Simulation summary

PBEsol run on Na5AsO4Te (space group #129) (remark: doubtful) finished: harmonic average of the effective mass of holes over crystal directions = 1.804 m₀
r²SCAN+SOC run on NaLi2Nb3Rh3In3 (space group #44) (remark: doubtful) finished: harmonic average of the effective mass of holes over crystal directions = 0.344 m₀